Simulation summary

Sn2InAu [P4/mmm]; rSCAN (remark: doubtful: it includes the strain energy of another functional's geometry); enthalpy of formation: 0.06 eV/atom
Ti4InAl [P-6m2]; WC (remark: doubtful: it includes the strain energy of another functional's geometry); enthalpy of formation: -0.22 eV/atom